Calculated properties

crystal & symmetry & system & theory & remark & formation energy [eV per atom] & experiment \\
\hline
CuSnO2 & P4mm & - & LDA & doubtful: it relaxed to a cell whose proportions differ from the given one's by over 8% & -1.0 & - \\
Al9Ir2 & P21/c, No. 14 & - & PET-OMat-S (machine-learned potential) & - & -0.5 & - \\
ordered Na2Sr0.5Ca0.5V4O12 & P422, No. 89 & - & PBEsol & - & -2.5 & - \\
ordered Sb2S0.5SeTe1.5 & Cm, No. 8 & - & PBE+D3(BJ) & - & -0.2 & - \\
molybdenum mononitride (MoN) & P63/mmc, No. 194 & - & PBE & - & -0.4 & MoN (phase not stated): formation enthalpy -70 kJ/mol, or -0.363 eV/atom \\
Al2PSb & R3m & - & PBE & - & -0.3 & - \\
NiCo3H4 & Pm-3m, No. 221 & - & r2SCAN & doubtful: it includes the strain energy of another functional's geometry & 0.1 & - \\
SnTiS4 & P2/m, No. 10 & two-dimensional crystal, layer number N = 1 & PBE+D3(BJ) & - & -0.8 & - \\
ordered Sc0.6Al0.2In0.2N & Imm2, No. 44 & - & LDA & doubtful: it includes the strain energy of another functional's geometry & -1.6 & - \\
Li4Si2PN3 & Amm2, No. 38 & - & r2SCAN & doubtful: it includes the strain energy of another functional's geometry & -0.4 & - \\
TaNbC & P3m1 & - & r2SCAN & - & -0.7 & - \\
Ta2PdS3Se3 & Cm, No. 8 & - & PBE+D3(BJ) & - & -0.8 & - \\
Hf2Se3S & Cm & - & PET-OMat-S+D3(BJ) (machine-learned potential) & - & -1.4 & - \\
PdNiGe2 & Pmn21 & - & r2SCAN & - & -0.3 & - \\
Sr2HfZrN4 & C2/m & - & PBEsol & - & -1.5 & - \\
ScYN2 & C2/m, No. 12 & - & PBEsol & - & -1.9 & - \\